Within r2SCAN+rVV10, a film of BiNbO₄(010) (Pnna) on Si(110) (Fd3̄m) is found to have a work per unit area to separate the interface into two free surfaces of 1.49 J/m^2, a minimum interfacial distance of 1.62 angstrom and a potential step due to the interface dipole of -2.79 eV.

a film of TiRe(100) (Pm3̄m) on PdAs₂(100) (Pa3̄) was studied in r2SCAN+rVV10, where its work per unit area to separate the interface into two free surfaces equals 3.77 J/m^2, its minimum interfacial distance equals 2.40 angstrom and its contact potential difference V_CPD equals -0.42 eV.

a film of PdCoO₂(011̄2) (R3̄m) on Ni₃Sn₄(001) (C2/m) was studied in r2SCAN+rVV10, where its work per unit area to separate the interface into two free surfaces equals 1.81 J/m^2, its minimum interfacial distance equals 1.88 angstrom and its contact potential difference V_CPD equals 0.73 eV.

Within r2SCAN+rVV10, CuAu(101) on a Pd₂Si(0001) (Fe2P structure) substrate is found to have a reversible work per unit area to separate the interface into two free surfaces of 2.54 J/m^2, a work of adhesion (capped at twice the metal surface energy) of 2.54 J/m^2, a Young–Dupré contact angle of 37 deg and a vertical distance across the interface of 1.91 angstrom.

Pb(111) on a TiO2-terminated BaTiO₃(001) (cubic perovskite structure) substrate was studied in r2SCAN+rVV10 (remark: this method failed a lab check: a work of adhesion's change between two substrates), where its reversible work per unit area to separate the interface into two free surfaces equals 0.63 J/m^2, its work of adhesion (capped at twice the metal surface energy) equals 0.63 J/m^2 and its Young–Dupré contact angle equals 70 deg.

Within r2SCAN+rVV10, F-43m GaP(110) on C2/m Lu2Si2O7(110) is found to have a work per unit area to separate the interface into two free surfaces of 0.58 J/m^2, a minimum interfacial distance of 2.09 angstrom and a potential step due to the interface dipole of 0.83 eV.

a film of ThP(100) (Fm3̄m) on Pd₂Si(112̄1) (P6̄2m) was studied in r2SCAN+rVV10, where its work per unit area to separate the interface into two free surfaces equals 2.00 J/m^2, its minimum interfacial distance equals 2.40 angstrom and its contact potential difference V_CPD equals -2.22 eV.

Within r2SCAN+rVV10, Ni(111) on a CuAlO₂(011̄2) (delafossite structure) substrate (remark: this method failed a lab check: a work of adhesion's change between two substrates) is found to have a reversible work per unit area to separate the interface into two free surfaces of 1.47 J/m^2, a work of adhesion (capped at twice the metal surface energy) of 1.47 J/m^2 and a Young–Dupré contact angle of 114 deg.

a film of YCuS₂(100) (Pnma) on WS₂(0001) (P6₃/mmc) was studied in r2SCAN+rVV10, where its work per unit area to separate the interface into two free surfaces equals 0.21 J/m^2, its minimum interfacial distance equals 3.12 angstrom and its potential step due to the interface dipole equals 0.03 eV.

Within r2SCAN+rVV10, Ca(001) on Ta-ended Ta2N(10−11) (ε-Fe2N structure) is found to have a reversible work per unit area to separate the interface into two free surfaces of 2.42 J/m^2, a work of adhesion (capped at twice the metal surface energy) of 1.10 J/m^2, a Young–Dupré contact angle of 0 deg and a vertical distance across the interface of 1.73 angstrom.

AgMg(110) on B-ended Ta2B(001) (CuAl2 structure) was studied in r2SCAN+rVV10, where its reversible work per unit area to separate the interface into two free surfaces equals 2.63 J/m^2, its work of adhesion (capped at twice the metal surface energy) equals 2.18 J/m^2, its Young–Dupré contact angle equals 0 deg and its vertical distance across the interface equals 1.84 angstrom.

Within r2SCAN+rVV10, I-42d MgGeAs2(110) on I-42d CdSiAs2(110) is found to have a reversible work per unit area to separate the interface into two free surfaces of 1.58 J/m^2, a minimum distance across the interface of 2.35 angstrom and an interface dipole barrier of -0.12 eV.

a film of SrAgP(0001) (P6₃/mmc) on Nd₂O₃(011̄1) (P3̄m1) was studied in r2SCAN+rVV10, where its work per unit area to separate the interface into two free surfaces equals 0.54 J/m^2, its minimum interfacial distance equals 2.54 angstrom and its potential step due to the interface dipole equals -0.35 eV.

a film of LiZn(100) (Fd3̄m) on AlB₂(101̄2) (P6/mmm) was studied in r2SCAN+rVV10, where its work per unit area to separate the interface into two free surfaces equals 2.23 J/m^2, its minimum interfacial distance equals 2.17 angstrom and its contact potential difference V_CPD equals -1.62 eV.

a film of MoS₂(0001) (R3m) on KHoS₂(0001) (R3̄m) was studied in r2SCAN+rVV10, where its work per unit area to separate the interface into two free surfaces equals 0.31 J/m^2, its minimum interfacial distance equals 3.23 angstrom and its potential step due to the interface dipole equals 2.65 eV.

a film of LaYO₃(100) (Pnma) on LaScO₃(001) (Pnma) was studied in r2SCAN+rVV10, where its work per unit area to separate the interface into two free surfaces equals 2.57 J/m^2, its minimum interfacial distance equals 2.08 angstrom and its potential step due to the interface dipole equals 0.36 eV.